Computed values

## NaYNiRuO₆ [P2₁]
r²SCAN+U results
magnetic moment: 0.0 μB per atom

## ThInSn [I4₁/amd]
PBE results
magnetic moment: 0.0 μB per atom

## Tl₂CdHfSe₄ [I-42m]
PBEsol results
magnetic moment: 0.0 μB per atom

## Cs₂KLiBr₄ [P2₁2₁2]
r²SCAN+rVV10 results
magnetic moment: 0.0 μB per atom

## KCuCr₂O₈ [C2/m]
r²SCAN+U results
remark: the magnetic order is undecided
magnetic moment: 0.2 μB per atom

## CdClF [R-3m]
r²SCAN results
magnetic moment: 0.0 μB per atom

## YBS₃ [Pna2₁]
r²SCAN results
magnetic moment: 0.0 μB per atom

## GeAs₂Te₄ [C2/m]
r²SCAN+rVV10 results
magnetic moment: 0.0 μB per atom

## LiCuSe [P4/nmm]
HSE06 results
magnetic moment: 0.0 μB per atom

## Mo2BP [Amm2]
r²SCAN results
magnetic moment: 0.0 μB per atom

## RbAu₂TaTe₄ [P2]
r²SCAN results
magnetic moment: 0.0 μB per atom

## C6O2N4S2 [P-1]
r²SCAN+D4 results
magnetic moment: 0.0 μB per atom

## CsLa₂I₄Br [I4/mcm]
HSE06+D3 results
magnetic moment: 0.0 μB per atom

## CsPt₂S₃ [R-3m]
HSEsol results
magnetic moment: 0.0 μB per atom

## KPt₄As₂ [Amm2]
r²SCAN results
magnetic moment: 0.0 μB per atom

## Ag₂TeS [Pca2₁]
PBE results
magnetic moment: 0.0 μB per atom

## Ti4ReAl3 [I4/mmm]
r²SCAN results
magnetic moment: 0.2 μB per atom

## KPdRhF₆ [P4mm]
r²SCAN results
magnetic moment: 0.0 μB per atom

## Ba₂SrWO₆ [R-3]
r²SCAN+rVV10 results
magnetic moment: 0.0 μB per atom

## LiCrVCl₆ [R3]
r²SCAN+rVV10 results
magnetic moment: 0.7 μB per atom

## SrCaNCl [P21/m]
r²SCAN+rVV10 results
magnetic moment: 0.0 μB per atom

## Pb₂HgCrO₆ [P-1]
PBE results
magnetic moment: 0.0 μB per atom

## LaPt [Cmcm]
r²SCAN results
magnetic moment: 0.0 μB per atom

## NaZnSb [P4/nmm]
HSE06 results
magnetic moment: 0.0 μB per atom

## LaPd3Pt2 [Amm2]
r²SCAN results
magnetic moment: 0.0 μB per atom

## HfNb₂Sn [P4₂/mmc]
PBE results
magnetic moment: 0.0 μB per atom

## SrIn2P2 [P63/mmc]
HSEsol results
magnetic moment: 0.0 μB per atom

## LiMg₂Si [Cmcm]
PBE results
magnetic moment: 0.0 μB per atom

## RbTcF₄ [C2/c]
PBE0 results
magnetic moment: 0.0 μB per atom

## TlAlSe₂ [C2/c]
PBE results
magnetic moment: 0.0 μB per atom

## Sr2CrTaO6 [Fm-3m]
r²SCAN results
magnetic moment: 0.0 μB per atom

## Cs₃Au₃Sb₂ [Cmcm]
r²SCAN results
magnetic moment: 0.0 μB per atom